First-principles data

| Crystal | Symmetry | System | Functional | Remark | Result |
|---|---|---|---|---|---|
| Bi3 Sb2 Se2 | C2/m | - | PET-OMAD-S (machine-learned potential) | - | Hill shear modulus 12.27 GPa; polycrystalline Young's modulus (Hill) 33.66 GPa; Hill-averaged Poisson ratio 0.371; longitudinal sound velocity vl (polycrystalline) 2.763 km/s; aggregate shear-wave velocity VS 1.251 km/s; ΘD (elastic) 133.5 K |
| Cd3 Hg3 Se2 Sn2 Te6 | P1 | - | MACE-MPA-0 (machine-learned potential) | - | Hill shear modulus 9.11 GPa; polycrystalline Young's modulus (Hill) 24.04 GPa; Hill-averaged Poisson ratio 0.320; longitudinal sound velocity vl (polycrystalline) 2.331 km/s; aggregate shear-wave velocity VS 1.200 km/s; ΘD (elastic) 123.0 K |
| Ta4RuFe3 | P4/mmm | - | PET-OMat-S (machine-learned potential) | - | Hill shear modulus 67.76 GPa; polycrystalline Young's modulus (Hill) 184.2 GPa; elastic stiffness c11 310.7 GPa; elastic stiffness c12 163.9 GPa; elastic stiffness c13 178.7 GPa; elastic stiffness c33 301.4 GPa |
| Li1 Rb1 S2 Zn1 | I-4m2 | - | r²SCAN | - | Hill shear modulus 21.76 GPa; polycrystalline Young's modulus (Hill) 53.74 GPa; elastic stiffness c11 82.65 GPa; elastic stiffness c12 10.47 GPa; elastic stiffness c13 17.09 GPa |
| Cu1 Hf6 Mo1 | Pmmm | on the lattice of Ti6MoCu | MACE-MPA-0 (machine-learned potential) | - | Hill shear modulus 56.87 GPa; polycrystalline Young's modulus (Hill) 158.4 GPa; Hill-averaged Poisson ratio 0.393; longitudinal sound velocity vl (polycrystalline) 4.506 km/s; aggregate shear-wave velocity VS 1.893 km/s; ΘD (elastic) 252.4 K |
| I2 Sr1 | R-3m | - | rev-vdW-DF2 | - | Hill shear modulus 5.85 GPa; polycrystalline Young's modulus (Hill) 15.07 GPa; elastic stiffness c11 23.43 GPa; elastic stiffness c12 8.04 GPa; elastic stiffness c13 7.67 GPa |
| O8 Si3 Te1 | C2 | - | MACE-MPA-0 (machine-learned potential) | - | Hill shear modulus 32.78 GPa; polycrystalline Young's modulus (Hill) 66.94 GPa; Hill-averaged Poisson ratio 0.021; longitudinal sound velocity vl (polycrystalline) 4.694 km/s; aggregate shear-wave velocity VS 3.284 km/s; ΘD (elastic) 426.1 K |
| Ca1 Cu2 Ge1 S2 Se2 | C2 | - | MACE-MPA-0 (machine-learned potential) | - | Hill shear modulus 10.88 GPa; polycrystalline Young's modulus (Hill) 30.28 GPa; Hill-averaged Poisson ratio 0.392; longitudinal sound velocity vl (polycrystalline) 3.782 km/s; aggregate shear-wave velocity VS 1.596 km/s; ΘD (elastic) 190.5 K |
| Co3 Rh5 | P4/mmm | - | MACE-MPA-0 (machine-learned potential) | - | Hill shear modulus 120.8 GPa; polycrystalline Young's modulus (Hill) 309.2 GPa; elastic stiffness c11 426.9 GPa; elastic stiffness c12 99.92 GPa; elastic stiffness c13 182.1 GPa; elastic stiffness c33 325.8 GPa |
| Li1 Pt8 | I4/mmm | on the lattice of Pt8Cu | MACE-MPA-0 (machine-learned potential) | - | Hill shear modulus 67.37 GPa; polycrystalline Young's modulus (Hill) 182.5 GPa; elastic stiffness c11 311.8 GPa; elastic stiffness c12 144.0 GPa; elastic stiffness c13 178.2 GPa; elastic stiffness c33 261.8 GPa |
| Ir8 Zr1 | I4/mmm | - | MACE-MPA-0 (machine-learned potential) | - | Hill shear modulus 172.7 GPa; polycrystalline Young's modulus (Hill) 444.6 GPa; elastic stiffness c11 601.9 GPa; elastic stiffness c12 193.8 GPa; elastic stiffness c13 255.8 GPa; elastic stiffness c33 523.2 GPa |
| Al1 O3 Sb1 | R3m | - | PBEsol | - | Hill shear modulus 59.00 GPa; polycrystalline Young's modulus (Hill) 151.5 GPa; Hill-averaged Poisson ratio 0.284; longitudinal sound velocity vl (polycrystalline) 5.796 km/s; aggregate shear-wave velocity VS 3.183 km/s; ΘD (elastic) 471.9 K |
| AgInPb5 | P4/mmm | - | PET-MAD-S 1.6 (machine-learned potential) | - | Hill shear modulus 8.97 GPa; polycrystalline Young's modulus (Hill) 25.15 GPa; elastic stiffness c11 52.98 GPa; elastic stiffness c12 42.30 GPa; elastic stiffness c13 37.22 GPa; elastic stiffness c33 46.11 GPa |
| Ca1 Hf1 N2 | Pmmn | - | r²SCAN | doubtful: two programs disagree under PBEsol | Hill shear modulus 33.71 GPa; polycrystalline Young's modulus (Hill) 93.13 GPa; Hill-averaged Poisson ratio 0.381; longitudinal sound velocity vl (polycrystalline) 5.182 km/s; aggregate shear-wave velocity VS 2.271 km/s; ΘD (elastic) 305.1 K |
| Bi3 Hg3 Se1 Te5 | Cm | - | r²SCAN | doubtful: the cells may differ in a second way, such as a distortion that only some of them made, so their differences needn't come from the stated change | Hill shear modulus 13.50 GPa; polycrystalline Young's modulus (Hill) 35.45 GPa |
| GdCoPbSi2 | Aem2 | - | PET-OMat-S (machine-learned potential) | - | Hill shear modulus 33.24 GPa; polycrystalline Young's modulus (Hill) 87.85 GPa; Γ-point frequency of the computational cell's topmost phonon branch 384.9 cm⁻¹; ΔE relative to the I4mm configuration -54.40 meV/atom; Hill-averaged Poisson ratio 0.322; longitudinal sound velocity vl (polycrystalline) 3.929 km/s |
| Sr2ZrRuO6 | Fm-3m | - | MACE-MPA-0 (machine-learned potential) | - | Hill shear modulus 69.71 GPa; polycrystalline Young's modulus (Hill) 182.3 GPa; elastic stiffness c11 292.7 GPa; elastic stiffness c12 90.89 GPa; elastic stiffness c44 54.22 GPa; Hill-averaged Poisson ratio 0.308 |
| Br6 Ca1 Ge1 | Fm-3m | - | PBEsol | - | Hill shear modulus 6.29 GPa; polycrystalline Young's modulus (Hill) 17.30 GPa; elastic stiffness c11 55.10 GPa; elastic stiffness c12 6.85 GPa; elastic stiffness c44 1.33 GPa; Hill-averaged Poisson ratio 0.374 |
| K4 O4 Th1 | C2/m | - | r²SCAN | - | Hill shear modulus 16.76 GPa; polycrystalline Young's modulus (Hill) 42.64 GPa; Hill-averaged Poisson ratio 0.272; longitudinal sound velocity vl (polycrystalline) 3.657 km/s; aggregate shear-wave velocity VS 2.046 km/s |
| C4 Nb1 Si1 Ta2 | P3m1 | - | PET-OMAD-S (machine-learned potential) | - | Hill shear modulus 72.94 GPa; polycrystalline Young's modulus (Hill) 196.1 GPa; elastic stiffness c11 317.9 GPa; elastic stiffness c12 144.2 GPa; elastic stiffness c13 148.5 GPa; elastic stiffness c33 373.7 GPa |
| Al4 La2 Li3 Mg1 | P-4m2 | on the lattice of MgLa2Zn3Al4 | PET-OMAD-S (machine-learned potential) | - | Hill shear modulus 10.87 GPa; polycrystalline Young's modulus (Hill) 30.55 GPa; elastic stiffness c11 60.75 GPa; elastic stiffness c12 48.17 GPa; elastic stiffness c13 56.62 GPa; elastic stiffness c33 60.62 GPa |
| F1 Se2 | C2/m | - | vdW-DF3-opt1 | doubtful: the smearing may have much effect on the result | Hill shear modulus 12.60 GPa; polycrystalline Young's modulus (Hill) 32.96 GPa |
| Cl4 O1 W1 | I4 | - | r²SCAN+rVV10 | - | Hill shear modulus 11.58 GPa; polycrystalline Young's modulus (Hill) 28.24 GPa; elastic stiffness c11 18.65 GPa; elastic stiffness c12 10.11 GPa; elastic stiffness c13 8.72 GPa |
| Br1 H1 O1 Sr1 | P63mc | - | SevenNet-0 (machine-learned potential) | - | Hill shear modulus 13.54 GPa; polycrystalline Young's modulus (Hill) 35.54 GPa; elastic stiffness c11 59.74 GPa; elastic stiffness c12 24.47 GPa; elastic stiffness c13 17.73 GPa; elastic stiffness c33 48.37 GPa |